{"compound": "Al₂As₂In₃Sb₃", "space_group": "Imm2, No. 44", "system": "(100) face, 8.9 Å thick", "method": "PET-OMat-S (machine-learned potential)", "E_surf [J/m^2]": 0.43}
{"compound": "Ta₃Ti", "space_group": "Fm-3m, No. 225", "system": "(110) face, 7.0 Å thick", "method": "optB88-vdW", "remark": "doubtful: it includes the strain energy of another functional's geometry", "E_surf [J/m^2]": 2.43}
{"compound": "HfTi2N3", "space_group": "I4/mmm", "system": "(110) surface, 4.3 Å film", "method": "DFT-PBEsol", "E_surf [J/m^2]": 1.60}
{"compound": "HfN₂OTi₂", "space_group": "I4mm, No. 107", "system": "(110) face, 6.5 Å thick", "method": "DFT-PBEsol", "E_surf [J/m^2]": 1.42}
{"compound": "Si₃TiV₄", "space_group": "I4/mcm, No. 140", "system": "(101) face, 8.5 Å thick", "method": "DFT-PBE", "E_surf [J/m^2]": 2.05}
{"compound": "anti-CdI2-type dititanium oxide", "space_group": "P-3m1, No. 164", "system": "(10-10) face, 10.3 Å thick", "method": "DFT (LDA)", "remark": "doubtful: it includes the strain energy of another functional's geometry", "E_surf [J/m^2]": 3.01}
{"compound": "Al₂CS", "space_group": "R3m, No. 160", "system": "(11-20) face, 3.4 Å thick", "method": "DFT (LDA)", "remark": "doubtful: it includes the strain energy of another functional's geometry", "E_surf [J/m^2]": 0.90}
{"compound": "InN₄SbSr₂", "space_group": "C2/m, No. 12", "system": "(100) face, 5.8 Å thick", "method": "DFT-PBE", "E_surf [J/m^2]": 1.59}
{"compound": "wurtzite zinc telluride", "system": "(10-10) face, 3.8 Å thick", "method": "DFT-PBE", "E_surf [J/m^2]": 0.18, "measured": "ZnTe (F-43m): surface energy 0.56 J/m² ((110) face, fracture energy, fracture experiments)"}
{"compound": "ordered CdSe₀.₈Te₀.₂", "space_group": "I-4m2, No. 119", "system": "(100) face, 8.9 Å thick", "method": "revPBE", "remark": "doubtful: it includes the strain energy of another functional's geometry", "E_surf [J/m^2]": 0.17}
{"compound": "KF", "space_group": "Fm-3m", "system": "(110) surface, 7.5 Å film", "method": "PW91", "remark": "doubtful: it includes the strain energy of another functional's geometry", "E_surf [J/m^2]": 0.39}
{"compound": "GeO₄Pb", "space_group": "Cmmm, No. 65", "system": "(010) face, 3.4 Å thick", "method": "revPBE+D3(BJ)", "remark": "doubtful: it includes the strain energy of another functional's geometry", "E_surf [J/m^2]": 1.40}